| Formula | Space group | Case | Theory | Remark | Result |
|---|---|---|---|---|---|
| beta-Ga2O3 | C2/m | vacancy of Ga, on the Ga site with 4 O neighbours at a mean 1.84 Å, net spin 2 μB at charge -1 and 1 μB at charge -2, in a metastable form at charge -2 | HISS | one charge is never the lowest (negative U); the host also self-traps holes; such values missed their lab check | emission FWHM at 0 K for hole capture in charge state -2 0.59 eV |
| monoclinic HfO2 | P21/c | vanadium (V, which isn't a vacancy) on Hf's site, net spin 1 μB at charge 0 and 2 μB at charge -1 | r2SCAN meta-GGA | the host also self-traps holes; such values missed their lab check | emission FWHM at 0 K for hole capture in charge state -1 0.50 eV |
| 4H-SiC | P6_3mc, No. 186 | H-H pair (H_i–H_i), overall spin moment 1 μB when the defect charge is -1, 0 μB when it is -2 | DD-r2SCAN | one charge is never the lowest (negative U); the pair isn't bound at some charges; such values missed their lab check | luminescence band width at 0 K for capture of an electron by the defect with charge -1 0.57 eV |
| Si | - | H-Au pair (H_i–Au_Si), overall spin moment 1 μB when the defect charge is +1, 2 μB when it is 0 | r2SCAN meta-GGA | the spin is unsure; such values missed their lab check | luminescence band width at 0 K for capture of an electron by the defect with charge +1 0.09 eV |